Computed values

Task: estimate the r²SCAN result for Al1 Ti1 Zn6 (space group Cmmm, orthorhombic).
Answer: field gradient Vzz (Ti) 2.66 ×10²¹ V/m², field gradient's asymmetry (Ti) 0.98, quadrupole coupling size (Ti) 15.9 MHz, highest NQR line (Ti) 3.06 MHz, field gradient Vzz (Al) 3.38 ×10²¹ V/m² and field gradient's asymmetry (Al) 0.07

Task: estimate the r²SCAN result for Ce2 Fe17 H3 (space group R-3m, rhombohedral).
Answer: site moments (Ce) -0.94 μB

Task: estimate the r2SCAN shifted to the HSE06 gap result for Be1 H5 Rb3 (space group I4/mcm, tetragonal).
Answer: onset of direct absorption at 1 per μm 4.50 eV, theoretical onset above band gap 0.04 eV, onset of direct absorption at 10 per μm 5.73 eV, direct absorption at 589 nm 0.00 per μm and efficiency of an ideal solar cell 0.5 μm thick by direct absorption 0.0 %

Q: What does r²SCAN give for Ga4 Y5 (space group C2/m, monoclinic)?
A: The log moment slope with log volume is 1.09 and the hydrostatic bulk modulus is 62.4 GPa.

Task: estimate the r²SCAN result for Fe1 Ga1 Nb4 (space group P4/mcc, tetragonal).
Answer: log moment slope with log volume 2.39 and hydrostatic bulk modulus 174 GPa

Q: What does r2SCAN+rVV10 shifted to the HSE06 gap give for CsRbNpBr6 (space group P-31c)?
A: The onset of direct absorption at 1 per μm is 3.01 eV, the theoretical onset above band gap is 0.06 eV, the onset of direct absorption at 10 per μm is 4.49 eV, the direct absorption at 589 nm is 0.00 per μm and the efficiency of an ideal solar cell 0.5 μm thick by direct absorption is 3.2 %.

Q: What does r²SCAN give for C2 Ge1 Sn1 Ta4 (space group P-6m2, hexagonal)?
A: The colour CIELAB (L*) is 76, the colour CIELAB (a*) is 1, the colour CIELAB (b*) is 3 and the colour CIELAB (C*) is 3.

Q: What does r²SCAN give for Ag2 Ga2 Sc1 (space group R-3m, rhombohedral)?
A: The electrons per atom (filled shells, Ga 4p) is 2.4 and the band centre from the Fermi level (filled shells, Ga 4p) is -3.08 eV.

Q: What does r²SCAN give for La4Pt6O19 (space group I23)?
A: The magnetic moment is 0.1 μB/atom.

Task: estimate the r2SCAN+rVV10 result for Ag5 Ba1 Se4 (space group Immm, orthorhombic).
Answer: elastic constant (C44) 8.7 GPa, elastic constant (C55) 10.7 GPa and elastic constant (C66) 22.0 GPa

Q: What does r2SCAN shifted to the HSE06 gap give for Ge1 La3 Ni1 S7 (space group P1, triclinic)?
A: The refractive index at long wavelengths is 2.43, the electronic permittivity is 5.89, the refractive index at 589 nm is 2.59, the birefringence at long wavelengths is 0.035, the birefringence at 589 nm is 0.088 and the onset of direct absorption at 1 per μm is 2.28 eV.

Task: estimate the r2SCAN+rVV10 result for C6H8O3 (space group P2_1/c, monoclinic).
Answer: energy above hull 150 meV/atom, cohesive energy 4.78 eV/atom and density 1.54 g/cm³

Q: What does r2SCAN+rVV10 give for Ba2 Ce1 Ga1 S5 (space group Cmc2_1, orthorhombic)?
A: The magnetic moment is 0.0 μB/atom.

Task: estimate the r²SCAN result for Ti8PdSi2Sb4 (space group I-42m).
Answer: electrons per atom (filled shells, Ti 3d) 3.0, band centre from the Fermi level (filled shells, Ti 3d) -1.60 eV, electrons per atom (filled shells, Pd 4d) 9.4, band centre from the Fermi level (filled shells, Pd 4d) -3.42 eV, electrons per atom (filled shells, Si 3p) 3.1 and band centre from the Fermi level (filled shells, Si 3p) -3.71 eV

Task: estimate the r²SCAN result for Ca3 Mg1 P6 Pa2 (space group C2/m, monoclinic).
Answer: volume 23 Å³/atom

Q: What does r²SCAN give for NaCuPu2O8 (space group P-1)?
A: The nearest neighbours (Pu–O) is 1.82 Å, the nearest neighbours (Cu–O) is 1.97 Å and the nearest neighbours (Na–O) is 2.13 Å.

Q: What does r2SCAN shifted to the HSE06 gap+SOC give for Br2 Cs3 I3 Na2 (space group I4/mmm, tetragonal)?
A: The refractive index at long wavelengths is 1.69, the electronic permittivity is 2.86, the refractive index at 589 nm is 1.73, the birefringence at long wavelengths is 0.002, the birefringence at 589 nm is 0.001 and the Abbe number is 28.

Q: What does r²SCAN give for LaSc5Zn4 (space group P4/mmm)?
A: The volume is 21 Å³/atom.

Task: estimate the r²SCAN result for Ba1 Sn2 Zn2 (space group I4/mmm, tetragonal).
Answer: interband ε2 (3 eV) 17 and interband ε2 (5 eV) 5.6

Q: What does r²SCAN give for Ag2 In3 Mg3 Ni1 (space group P-62m, hexagonal)?
A: The theoretical band gap is 0.0 eV.

Q: What does r2SCAN+rVV10 give for Ge1 Te4 V1 (space group Cmc2_1, orthorhombic)?
A: The mean Bader charge (Ge) is 0.24 e, the mean Bader charge (V) is 1.16 e and the mean Bader charge (Te) is -0.35 e.

Q: What does r²SCAN give for In1 Mg2 Rh1 (space group P6_3/mmc, hexagonal)?
A: The unscreened plasma energy of free electrons is 5.70 eV, the least unscreened plasma energy over polarisations is 5.03 eV, the lowest plasmon is 12.85 eV, the plasmonic quality −ε1/ε2 at 633 nm is 0.09, the sunlight absorbed by an opaque piece is 36 % and the daylight through a 10 nm film is 32 %.

Task: estimate the r²SCAN result for Ga11 Mn4 (space group P-1, triclinic).
Answer: magnetic moment 0.0 μB/atom

Task: estimate the r2SCAN+U result for Mn4 O8 Sn1 (space group C2/m, monoclinic).
Answer: magnetic moment 0.0 μB/atom

Task: estimate the r2SCAN+rVV10 result for Cu2 Mn1 Rb2 Te4 (space group C2/m, monoclinic).
Answer: site moments (Cu) -0.04 μB and site moments (Mn) 3.97 μB

Q: What does r²SCAN give for Ag1 La4 Ni3 (space group Pmm2, orthorhombic)?
A: The states at the Fermi level is 0.82 per eV per atom.

Task: estimate the r2SCAN+U result for Ni1 O9 Se3 (space group Cc, monoclinic).
Answer: field gradient Vzz (Ni) 2.93 ×10²¹ V/m², field gradient's asymmetry (Ni) 0.12, quadrupole coupling size (Ni) 11.5 MHz and highest NQR line (Ni) 5.75 MHz

Q: What does r²SCAN give for the 193Ir Mössbauer spectrum of Ce3 Cu2 Ir2 Si4 (space group Immm, orthorhombic)?
A: The isomer shift against Ir metal (Ir) is 0.06 mm/s.

Q: What does r2SCAN+SOC give for C2 Na2 O6 Pb1 (space group R-3, rhombohedral)?
A: The valence spin splitting is 0.00 meV, the valence spin splitting coefficient α is 0.00 eV Å, the conduction spin splitting is 0.00 meV and the conduction spin splitting coefficient α is 0.00 eV Å.

Task: estimate the r²SCAN result for HfZr2Au (space group P4mm).
Answer: colour CIELAB (L*) 83, colour CIELAB (a*) 0.00, colour CIELAB (b*) 8 and colour CIELAB (C*) 8

Q: What does r²SCAN give for In2 Sn2 Sr3 (space group Immm, orthorhombic)?
A: The interband ε2 (0.5 eV) is 5.2, the interband ε2 (0.75 eV) is 6.4, the interband ε2 (1 eV) is 12, the interband ε2 (1.25 eV) is 12, the interband ε2 (1.5 eV) is 13 and the interband ε2 (2 eV) is 15.

Task: estimate the r²SCAN result for V2CP MAX phase (space group P6_3/mmc, hexagonal).
Answer: resistivity times mean free path along worst axis 13.6 ×10⁻¹⁶ Ω m²